{"formula": "MgK₂SiO₄", "sg": "F4̄3m", "xc": "MACE-MPA-0 (machine-learned potential)", "energy of formation [eV per atom]": -2.5}
{"formula": "FeCo2Ni", "sg": "P2/m", "case": "on the lattice of FeCo2Pd", "xc": "DFT-PBE", "theoretical band gap [eV]": 0.0}